Simulation summary

## Ge14Si17P (space group Pm)
DFT (r2SCAN) results
ρλ product along the least favorable axis: 397 ×10⁻¹⁶ Ω m²

## Bi2CuMnSe5 (space group Cmc21)
r2SCAN+rVV10 results
ρλ product along the least favorable axis: 104 ×10⁻¹⁶ Ω m²
transport spin polarization: 100 %

## Zr3RhAl3Si2 (space group P-62m)
DFT (r2SCAN) results
ρλ product along the least favorable axis: 47.0 ×10⁻¹⁶ Ω m²

## Hf2ZrNiPd3As4 (space group Pm)
DFT (r2SCAN) results
ρλ product along the least favorable axis: 229 ×10⁻¹⁶ Ω m²